Q: What does DFT-r2SCAN give for the (041) facet of HfZr2Bi3 (Cmcm) (remark: perhaps lowered by a distortion)?
A: The surface energy is 0.81 J/m2.

Q: What does DFT-r2SCAN give for the (112) facet of CsCuCdS2 (I-4m2) (remark: perhaps lowered by a distortion)?
A: The surface energy is 0.27 J/m2.

Q: What does r²SCAN+rVV10 give for the (112) facet of chalcopyrite BeSnP2 (remark: may be polar)?
A: The surface energy is 1.15 J/m2.

Q: What does DFT-r2SCAN give for the (0001) facet of Co4Ni7Cu (P-3m1)?
A: The surface energy is 1.69 J/m2.

Q: What does DFT-r2SCAN give for the (111) surface of AgSe6Br2 (P-1)?
A: The surface energy is 0.09 J/m2.

Q: What does DFT-r2SCAN give for the (331) surface of ZrCu5 (F-43m)?
A: The surface energy is 1.93 J/m2.

Q: What does DFT-r2SCAN give for the (001) facet of Cu2ZnSiSe3S (Cm) (remark: may be polar)?
A: The surface energy is 1.04 J/m2.

Q: What does DFT-r2SCAN give for the (331) facet of ordered In0.75Al0.25P (P-43m) (remark: may be polar)?
A: The surface energy is 0.99 J/m2.

Q: What does r²SCAN+rVV10 give for the (210) surface of MgCdSe2 (Pna21)?
A: The surface energy is 0.51 J/m2.

Task: estimate the DFT-r2SCAN result for the (301) facet of SrZnSb2 (Pnma).
Answer: surface energy 0.46 J/m2

Task: estimate the r²SCAN+rVV10 result for the (10-11) surface of TbAl2Si2 (P-3m1).
Answer: surface energy 1.02 J/m2

Task: estimate the r²SCAN+rVV10 result for the (11-20) surface of GaAlN2 (P3m1).
Answer: surface energy 2.43 J/m2

Q: What does DFT-r2SCAN give for the (010) facet of NaAlO2 (Pna21)?
A: The surface energy is 1.60 J/m2.

Task: estimate the DFT-r2SCAN result for the (010) facet of HfTi2N2 (Immm).
Answer: surface energy 1.94 J/m2

Task: estimate the DFT-r2SCAN result for the (11-23) facet of Ti5VFe4 (R-3m).
Answer: surface energy 2.45 J/m2

Q: What does DFT-r2SCAN give for the (001) surface of PbCu2O2 (C2/c)?
A: The surface energy is 0.68 J/m2.

Task: estimate the DFT-r2SCAN result for the (001) facet of TiTcSn4 (I4/mcm).
Answer: surface energy 0.98 J/m2

Q: What does DFT-r2SCAN give for the (310) facet of Mo3Zn2N (P4132)?
A: The surface energy is 2.30 J/m2.

Task: estimate the DFT-r2SCAN result for the (112) surface of Sc2Ni2Zn (Immm) (no spin).
Answer: surface energy 1.54 J/m2

Q: What does DFT-r2SCAN give for the (001) surface of InNb3O9 (P21)?
A: The surface energy is 1.00 J/m2.

Task: estimate the DFT-r2SCAN result for the (110) facet of tetragonal double perovskite Sr2ZnWO6.
Answer: surface energy 1.13 J/m2

Task: estimate the r²SCAN+rVV10 result for the (102) surface of CaCdZn2Se4 (I-4).
Answer: surface energy 0.51 J/m2

Q: What does r²SCAN+rVV10 give for the (113) facet of Ga2GeSe (P-4m2)?
A: The surface energy is 0.81 J/m2.

Q: What does r²SCAN+rVV10 give for the (102) surface of LaSbTe (Pnma) (remark: perhaps lowered by a distortion)?
A: The surface energy is 0.77 J/m2.